1. Zn6Se2STe3 (P31m, #157): vdW-DF-cx (remark: doubtful: it includes the strain energy of another functional's geometry) energy relative to the composition-weighted average of Zn2SeTe and Zn2STe in their P3m1 forms -1.556 meV atom⁻¹